1. amorphous InGaZnO4 of low density (4.75 g/cm³), Zn atom (bonded to 4 O at 1.84 to 2.08 Å), defect-free, quenched sample 1: r²SCAN with semicore states (remark: such values missed their lab check; a learned potential made the glass) C_Q(⁶⁷Zn) 29.9 MHz